Simulation summary

According to r2SCAN+rVV10//PBE0-D3(BJ), the gas-phase reaction CH3F → CHF + H2 (remark: not checked against measurements) has a Δ_rH(298 K) of 387.6 kJ mol⁻¹. At the r2SCAN+rVV10//rev-vdW-DF2 level, the reaction (Cp)* → CHCHCHCHCH* on Si-terminated PtSi(011) (axes b < a < c) (remark: not checked against measurements) shows an energy change of the surface reaction, each species adsorbed on its own of 0.24 eV. At the r²SCAN level, interstitial Au in cubic Y2O3 [Ia-3] (remark: the guest may have taken a host atom's site; this charge state isn't settled) shows a Bader charge on Au for defect charge state q = -2 of -0.74 e. According to PBEsol (partly with r2SCAN force constants) + T-matrix and Boltzmann transport, C_As in zinc-blende gallium arsenide (charge -1, no free-carrier scattering, 1e20 defects/cm³, 300 K, relaxation-time approximation) (remark: the same calculation in r2SCAN missed its lab check on dopants that give free carriers; the defect's scattering is probably a little low) has a frequency below which phonons carry 50% of the heat of 1.4 THz and a phonon mean free path at 50% cumulative thermal conductivity of 270 nm.